Computed values

diamond-cubic Ge in Fd-3m, C on Ge's site next to interstitial H, at the measured lattice, charge 0, spin 1/2, about C3v symmetry, nucleus: Ge with 4 Ge at 2.43 to 2.45 Å, 3.78 Å from the atom with the most spin, mean of 3 alike | HSE06 (remark: the isotropic part lacks core polarization) | ⁷³Ge principal hyperfine coupling constant of smallest magnitude: -14.7 MHz | principal HFCC A(⁷³Ge), intermediate in magnitude: -15.3 MHz | ⁷³Ge A-tensor eigenvalue of largest magnitude: -20.1 MHz